First-principles data

* Ga3Al2N2SbP2 [Cm]: PBEsol volume 17 Å³/atom